Computed values

FrKSnS3 in C2/m | r²SCAN+rVV10 | average Bader volume of Fr 43.4 Å3 | average Bader volume of K 22.7 Å3 | average Bader volume of Sn 18.8 Å3 | average Bader volume of S 37.8 Å3
Mo2 Ru1 S4 in #2 | r²SCAN | C11 155 GPa | C12 11.0 GPa | C13 3.4 GPa | C22 151 GPa | C23 7.1 GPa | C33 137 GPa
Ba4AgAuO in Cmcm | r²SCAN | Fermi-level DOS including spin-orbit effects 0.65 per eV per atom
Co1 O4 Sb2 in #84 | r²SCAN+U | DOS effective mass md* of the conduction band 2.1 mₑ | effective density of states in the conduction band at 300 K 7.7e+19 cm⁻³ | energy separation to the next conduction band of the same spin 0.15 eV | hole mass 7.4 mₑ | hole DOS effective mass 10 mₑ | VB effective density of states at 300 K 8.1e+20 cm⁻³
CaCo3Ga2 in P6/mmm | r²SCAN | spectral reflectance R(λ) at 450 nm 46 % | spectral reflectance R(λ) at 550 nm 52 % | spectral reflectance R(λ) at 633 nm 55 % | spectral reflectance R(λ) at 650 nm 56 %
Ce1 Hf1 O8 Sr4 in #10 | r²SCAN | convex hull distance ΔE_hull 39 meV atom⁻¹ | E_coh per atom 6.23 eV atom⁻¹ | crystal density 6.06 g cm⁻³ | ΔHf (incl. SOC) -3.358 eV atom⁻¹
Ca1 Sn1 in #139 | r²SCAN | n(Sn 5s) per atom summed over filled states 1.7 | tin 5s band centre (filled states only, Fermi level at zero) -7.26 eV | n(Sn 5p) per atom summed over filled states 3.5 | tin 5p band centre (filled states only, Fermi level at zero) -2.18 eV
Mg3 Ni6 Si5 in #59 | r²SCAN | ε2^inter(0.5 eV) 106 | ε2^inter(0.75 eV) 45 | ε2^inter(1 eV) 33 | ε2^inter(1.25 eV) 22 | ε2^inter(1.5 eV) 16 | ε2^inter(2 eV) 14